formula, symmetry, system, theory, remark, result
unsupported 6-cation-layer (111) slab cleaved from ferroelectric o-HfO2 (Pca21), -, "Ps ∥ c, OH⁻-covered positive face and H⁺-covered negative face (1 each), 2 La on Hf and 1 V_O per 45 Å² cell, dopants in the surface cation layer under the OH⁻", one-shot HSE06 on r2SCAN+rVV10 orbitals and geometries, the same calculation in r2SCAN+rVV10 missed its lab check, segregation energy relative to the film center (negative if favorable) -1.480 eV per La
Sb2Te3, -, "Sb primary knock-on atom (PKA), tetradymite structure, recoiling atom with 6 Te bonds, 140-atom supercell, 0 K, at the r2SCAN+rVV10 lattice, about 3° off the reversed bond vector of one neighbour, 3° from the nearest bond, 127° from the c axis, trajectory line 0.2 Å from the Te atom 3.2 Å ahead, single trajectory, PKA energy 22.6 eV", r2SCAN molecular dynamics, -, potential energy increase ΔU with respect to the ideal lattice after 77.58 fs 10.81 eV; potential energy increase ΔU with respect to the ideal lattice after 113.13 fs 5.70 eV; potential energy increase ΔU with respect to the ideal lattice after 173.32 fs 8.54 eV; potential energy increase ΔU with respect to the ideal lattice after 257.43 fs 11.23 eV; potential energy increase ΔU with respect to the ideal lattice after 384.93 fs 10.90 eV; potential energy increase ΔU with respect to the ideal lattice after 579.93 fs 9.01 eV
a-In–Ga–Zn–O with cation ratio In:Ga:Zn = 1:3:2, -, metal atom (of those within 4 Å) whose 1s level changes most at an O vacancy (charge +2), HSE06 ΔSCF on r2SCAN geometries, "not checked against measurements; a learned potential made the glass; without the cell's charged background, about 0.2 eV higher per unit of positive charge; some sites include a lasting rearrangement of the glass", "Ga 2p binding energy minus its mean value in the defect-free film (averaged over 14 Ga sites) 0.61 eV; minimum Ga 2p core-level binding-energy shift over 14 Ga sites (relative to the Ga mean in the defect-free film) 0.17 eV; Ga 2p core-level shift (CLS) from the mean Ga 2p BE of the defect-free film, maximum across the 14 sites that are Ga 0.93 eV; In 3d binding energy minus its mean value in the defect-free film (averaged over 6 In sites) 0.35 eV; minimum In 3d core-level binding-energy shift over 6 In sites (relative to the In mean in the defect-free film) -0.50 eV; In 3d core-level shift (CLS) from the mean In 3d BE of the defect-free film, maximum across the 6 sites that are In 0.88 eV"
Si-Si bond cleavage in SiH2F-SiH3 (a cluster model of silicon) by NH2O⁻ in aqueous solution, -, "extra explicit waters: 3, etchant: 1 M, mechanism: associative", DLPNO-CCSD(T)/CBS//B3LYP-D4 plus ωB97M-V/SMD solvation, this method missed its lab check, "G_rel of the 4th TS (H transfer, 25 °C, zero at separated reactants) -3.0 kJ/mol; Gibbs free energy change from the separated reactants to the product complex at 25 °C -142.8 kJ/mol"
"hydroxylated monoclinic ZrO2(-111), with 4.5 bridging OH per nm²", -, "intact adsorbed AlMe2Cl, coverage 0.75 per nm²", r2SCAN on r2SCAN+rVV10 geometries, "partly dissociated, with a bond stretched by over 18%; a bond of the surface opens", adsorbate-induced VL shift vs. the surface before adsorption 0.45 eV
solid phase of Bi(O2CCF3)3, -, "molecules joined by long bonds, space group P21/c, 4 formula units per primitive cell", rev-vdW-DF2, "this method missed its lab check on differences between like compounds; probably too high, as the crystal has no thermal expansion or disorder; a very soft mode may overstate the entropy and pressure", molar entropy of sublimation at T = 298 K and p = 1 bar 256 J/(mol K)
the gas-phase insertion ScBr3 + SiF2 → Sc(SiBrF2)Br2, -, -, ωB97X-D3(BJ), a species has a lower isomer; the bond is only partly broken in the product, "r_Sc–Br (broken bond, product geometry) 2.57 Å; Sc-Br Mayer BO (cleaved bond, product) 0.67; product Sc-Si bond length (bond formed by the reaction) 2.64 Å; Mayer bond order of the new Sc-Si bond in the product 0.74; product Si-Br bond length (bond formed by the reaction) 2.53 Å; Mayer bond order of the new Si-Br bond in the product 0.59"
"dissociation of adsorbed CH3OH into CH2OH* and H* on Ru(10-15) bearing 1.2 2,4-dimethylpentadienyl per nm²", -, "1.69 nm² cell, dmpd: 2,4-dimethylpentadienyl", harmonic transition-state theory on rev-vdW-DF2, this method missed its lab check on clean surfaces' barriers; any barrier to entering the layer is left out, "common logarithm of the reaction probability per surface collision from the gas phase at 300 °C, layer blocking not included -0.2"
a-In–Ga–Zn–O with cation ratio In:Ga:Zn = 2:3:1, -, "O atom (neighbours Zn at 2.01 Å (which has 3 O), In at 2.12 Å (5 O), In at 2.15 Å (6 O), In at 2.30 Å (6 O); 2.71 Å from the defect) at an O vacancy (charge 0; the missing O was bonded to 2 In, 1 Ga and 1 Zn; nearest metals Zn at 1.6 Å, Ga at 1.7 Å, In at 2.4 Å, In at 2.6 Å and In at 3.5 Å)", LAK on r2SCAN geometries, such values missed their lab check; a learned potential made the glass, C_Q (e²qQ/h) of ¹⁷O 2.31 MHz; asymmetry ηQ of the quadrupole coupling tensor 0.80
bare (-111) surface of monoclinic HfO2, -, "surface Hf atom (bonded to 6 O, and to O of the adsorbate; 0.8 Å below the adsorbate-free surface's top heavy atom) beside adsorbed atomic O, coverage 0.76 × 10¹⁴ cm⁻²", r2SCAN ΔSCF on r2SCAN+rVV10 geometries, "its lab check passed, but had no case like this; less sure for a transition metal in a compound", Hf 4f7/2 binding energy shift relative to the substrate peak -0.09 eV; Hf 4f7/2 initial-state shift vs. the substrate line -0.26 eV; final-state (screening) contribution to the Hf 4f7/2 binding energy shift from the substrate line 0.17 eV
reaction TiCp2* → Ti(cyclo[CCHCHCHCH])(Cp)* + H* on Si/Ti-terminated Ti5Si3(0001), -, -, rev-vdW-DF2, "this method puts whole depositions too far uphill; the program warned about an electronic state; an adsorbate's ring lies on the surface, and has nearly left its metal", "surface reaction energy ΔE, each adsorbate in its own cell -1.16 eV"
amorphous Ga-Zn-O with Ga:Zn = 1:1, -, "O atom (bonded to 2 Ga and 1 Zn; 3.44 Å from the defect) at an O vacancy with one H 3.9 Å away (charge -1; as H on metal; the missing O was bonded to 3 Ga; the metals nearest to the vacant site are Ga at 1.3 Å, Ga at 1.5 Å, Zn at 1.8 Å, Zn at 3.2 Å and Zn at 3.3 Å)", LAK on r2SCAN geometries, such values missed their lab check; a learned potential made the glass; metals trap two of the electrons, C_Q (e²qQ/h) of ¹⁷O 3.70 MHz
amorphous In-Zn-O with In:Zn = 2:1, -, "In atom (bonded to 6 O; 3.47 Å from the defect) at interstitial H (charge -1; as H on metal; nearest metals Zn at 1.8 Å, In at 1.9 Å, Zn at 2.3 Å, Zn at 2.9 Å and In at 3.5 Å)", DFT-r2SCAN, "such values missed their lab check, which had only other elements; a learned potential made the glass; usually not the lowest form at this charge; the sign means little, as η is near 1", ¹¹⁵In NQCC (C_Q) -182 MHz; asymmetry ηQ of the quadrupole coupling tensor 0.98
a-In–Ga–Zn–O with cation ratio In:Ga:Zn = 4:1:1, -, "In atom (neighbours O at 2.13, 2.14, 2.14, 2.23 and 2.27 Å; nearest metal Ga at 3.02 Å; 2.33 Å from the defect) at an O vacancy (charge +2; the missing O was bonded to 2 In and 1 Ga; nearest metals In at 2.3 Å, Ga at 2.6 Å, In at 2.8 Å, Zn at 3.0 Å and In at 3.8 Å)", HSE06 on r2SCAN geometries, "such values missed their lab check, which had only other elements; a learned potential made the glass", ¹¹⁵In NQCC (C_Q) 327 MHz; asymmetry ηQ of the quadrupole coupling tensor 0.33
reaction Ir(C2H4)2(acac)* → Ir(CH3C(O)CC(CH3)O)(C2H4)2* + H* on Ir(211) precovered with 7.7 O per nm², -, "1.82 nm² cell, acac: acetylacetonate", r2SCAN+rVV10//rev-vdW-DF2, the same calculation in rev-vdW-DF2 missed its lab check on clean surfaces' barriers, "transition-state energy relative to the adsorbed reactant 1.49 eV; ETS relative to the gas-phase reactant -1.23 eV; change in apparent activation energy relative to the clean surface, both measured from the gas phase 1.75 eV"
"amorphous InGaZnO4 slab, bare before O was replaced by 2 F at 7.7 per nm²", -, "recoil ejection of InF from the surface, kick along the outward normal to the group InF as a whole with ligands that it shared with its neighbours, which has 2 In-O, 3 In-F and 1 F-Zn bonds to the surface and whose In lies 1.78 Å below the highest atom, 1.16 nm² cell at 0 K, one trajectory after a recoil of 9.486 eV, the departing fragment being the kicked atoms with any ligands that hung on them, less any that have broken away", r2SCAN molecular dynamics, "may be off, as the trajectory didn't conserve energy well; a learned potential made the glass", kinetic energy of the departing fragment along the surface normal at t = 157.57 fs 1.04 eV; kinetic energy of the departing fragment along the surface normal at t = 214.37 fs 0.41 eV; kinetic energy of the departing fragment along the surface normal at t = 289.99 fs 0.38 eV
a shorted capacitor of wurtzite Al0.86Sc0.14N (0001) between MoSi2(110) electrodes, -, "8 cation planes thick, ordered alloy with zigzag chains of the rarer cation, tetragonal MoSi2 strained to fit the film, abrupt single-domain model, planes counted from the interface that the polarization points away from", r2SCAN+rVV10, not checked against measurements; the electrode is strained by up to 7.5%; an electrode reconstructed, mean Bader charge per cation in cation plane 1 2.31 e; mean Bader charge per cation in cation plane 2 2.32 e; mean Bader charge per cation in cation plane 3 2.32 e; mean Bader charge per cation in cation plane 4 2.32 e; mean Bader charge per cation in cation plane 5 2.32 e; mean Bader charge per cation in cation plane 6 2.32 e
zinc-blende Ge0.5Si0.5, -, "Ag substituting for Ge, ordered approximant, net defect charge -1 e", DFT-r2SCAN, "rough, as its electronic state depends on the k-points", Ag-Si bond length (3 nearest Si atoms) 2.40 Å; Ag–Si distance (4th nearest Si atom) 2.42 Å
Mo2C, Pbcn, "ζ-Fe2N-type structure, axes a < c < b, in tension along [010], other stresses relaxed", DFT-r2SCAN, -, "lowest normal-mode frequency of a small supercell at tensile strain ε = 10% (centre-of-mass translations omitted, negative for an unstable mode) 1.72 THz"
fcc Cu Σ3(111)[1-10] symmetrical tilt grain boundary with Pb solute, -, 1 solute atom per 0.66 nm², RPBE, the same calculation in r2SCAN missed its lab check, "solute binding energy at the most stable site relative to a substitutional site in bulk Cu, negative if bound 0.03 eV"
am-Al2O3 with a surface OH concentration of 7.2 per nm², -, "Ti atom (bonded to 4 O, and to O of the surface) of intact adsorbed Ti(OiPr)4, coverage 0.45 × 10¹⁴ cm⁻²", r2SCAN on r2SCAN+rVV10 geometries, "one small patch, and a learned potential made the glass; the surface is metastable, as it has a lower form; a bond of the surface opens", Bader effective charge of titanium in the ground state 2.26 e
alpha-quartz SiO2, P3221, "Hf substituting for Si neighboring S substituting for O, net charge 0 e", DFT-r2SCAN, -, average Bader charge of 2 O atoms 2.4 Å from the defect center -1.44 e; net atomic charge from Bader analysis for one O atom 2.7 Å from the center of the defect -1.43 e; net atomic charge from Bader analysis for one Si atom 2.7 Å from the center of the defect 3.12 e; net atomic charge from Bader analysis for one O atom 3.2 Å from the center of the defect -1.62 e; net atomic charge from Bader analysis for one O atom 3.3 Å from the center of the defect -1.62 e; net atomic charge from Bader analysis for one Si atom 3.3 Å from the center of the defect 3.22 e
inward diffusion of F at the Mo/Si-terminated tetragonal MoSi2(110) surface, -, "the most weakly bound atom of an adsorbed layer of 5.6 F atoms/nm² (3 per cell), with the others left on the surface, from its most stable site on the surface to that 2.15 to 4.3 Å deep", BEEF-vdW on rescaled rev-vdW-DF2 geometries, not checked against measurements; a lower route may have been missed; the saddle leads to a state with a displaced host atom, overall ΔE‡ (no ZPE correction) 5.30 eV
a-In–Ga–Zn–O with cation ratio In:Ga:Zn = 10:1:1, -, "Ga atom (bonded to 4 O; 3.73 Å from the defect) at interstitial H (charge -1; as H on metal; nearest metals In at 1.8 Å, Ga at 2.3 Å, In at 2.9 Å, In at 2.9 Å and In at 3.7 Å)", DFT-r2SCAN, "not checked against measurements; a learned potential made the glass; usually not the lowest form at this charge; without the cell's charged background, about 0.2 eV higher per unit of positive charge; with the core hole its sign may differ", initial-state ΔBE(Ga 1s) vs. the Ga mean in the defect-free film -0.39 eV; initial-state Ga 1s core-level binding energy shift relative to the same atom in the defect-free structure -0.07 eV
amorphous In-Ga-Zn oxide (In:Ga:Zn = 1:2:1), -, "Ga atom (bonded to 4 O at 1.85 to 1.91 Å) (the lower in coupling of 2 such), defect-free, quenched sample 5", r2SCAN with semicore states, such values missed their lab check; a learned potential made the glass, gallium-71 quadrupolar coupling C_Q 21.7 MHz
"the aqueous conversion of [Ti(C10H14N2O8)(H2O)2]²⁺ (dodecahedral, singlet, ligand bound by 2 amine N and 4 carboxyl O, protonated at carboxyl O ×2) to [TiO(C10H16N2O8)]²⁺ (capped trigonal prismatic, singlet, ligand bound by 2 amine N and 4 carboxyl O, protonated at carboxyl O ×4)", -, "balanced by liquid water; ligand, in any protonation state: ethylenediaminetetraacetate", LC-ωPBE-D3(BJ)/SMD//B3LYP-D4 with no outer waters, not checked against measurements, standard free energy change ΔG° at 25 °C -8.7 kJ/mol
clean GaP(110) surface, -, "reaction PH2C(CH3)3(g) → PHC(CH3)3* + H* (dissociative adsorption; PHC(CH3)3 goes to the Ga atom and H to the P atom) at two bonded surface atoms (bare Ga and bare P), cell area 1.25 nm²", transition-state theory on RPBE//r2SCAN+rVV10, r2SCAN+rVV10 missed its lab check on barriers, log10 of the first-order rate constant in s⁻¹ for barrier crossing from the adsorbed state at 400 °C 4.5; log10 of the first-order rate constant in s⁻¹ for barrier crossing from the adsorbed state at 550 °C 6.1; log10 of the first-order rate constant in s⁻¹ for barrier crossing from the adsorbed state at 700 °C 7.2
gas-phase formation of IrH2F4 and AlH2F from IrHF5 and AlH3 via ligand exchange, -, -, ωB97X-D3(BJ), -, d(Al–F) of the new bond in the second product 1.66 Å; Mayer bond order of the second product's new aluminum–fluorine bond 1.08; Hirshfeld charge of the aluminum atom in the second product 0.61 e
cubic ordered Mg0.75Cd0.25Te, P-43m, "Pt substituting for Mg, alloy with ordered site occupancies", DFT-HSE06, -, "r_min(Pt–Te), charge state q = +1 2.59 Å; Pt off-site displacement, q = +1 0.25 Å"
AlN, -, "Li substituting for Al neighboring Sc substituting for Al, charge 0, spin 1, about Cs symmetry, nucleus: Sc with 5 N at 2.02 to 2.88 Å, part of the defect, 4.42 Å from the atom with the most spin", PBEsol on HSE06 geometries, transition-metal guests' couplings missed their lab check, a_iso(⁴⁵Sc) -0.15 MHz; (A∥ − a_iso)/2 for the ⁴⁵Sc nucleus 3.96 MHz
4H-SiC, P63mc, "antisite C on the Si sublattice neighboring the Si vacancy, first defect on the hexagonal (h) and second on the cubic (k) Si site, net magnetic moment 2 μB when the charge is -2 and 1 μB when it is -3", HSE06 + one-dimensional multiphonon theory, "the spin is unsure; from an extrapolated curve; such values missed their lab check badly, and real capture can be far faster", "σn(T = 300 K) for direct multiphonon capture of an electron at a defect of charge -2 1.8e-20 cm²; σn(T = 150 K) for direct multiphonon capture of an electron at a defect of charge -2 1.7e-21 cm²; σn(T = 450 K) for direct multiphonon capture of an electron at a defect of charge -2 5.1e-20 cm²; direct multiphonon electron capture coefficient at room temperature for the defect in charge state -2 3.5e-13 cm³/s; Eσ for electron capture near 300 K, initial charge state q = -2 0.07 eV"
amorphous In-Zn-O with In:Zn = 1:3, -, "O atom (bonded to 3 In and 1 Zn; 3.02 Å from the defect) at interstitial H (charge -1; as H on metal; nearest metals Zn at 1.7 Å, In at 1.9 Å, Zn at 2.2 Å, In at 2.5 Å and Zn at 2.9 Å)", DFT-r2SCAN, such values missed their lab check; a learned potential made the glass; usually not the lowest form at this charge, C_Q (e²qQ/h) of ¹⁷O 2.86 MHz; asymmetry ηQ of the quadrupole coupling tensor 0.82